formula  space group  functional  result
triclinic AlMnSb2O6  P-1  r²SCAN+rVV10  mass density 4.91 g/cc; cohesive energy 5.06 eV atom⁻¹
tetragonal RhTa2B2  P4/mbm  PBE  mean atomic volume 12.0 Å^3/atom
Ba2LaTaO6  Cmc21  r²SCAN  net spin moment 0.00 μB per atom
orthorhombic Mn3Ba2As4  Amm2  r²SCAN  net spin moment 0.00 μB per atom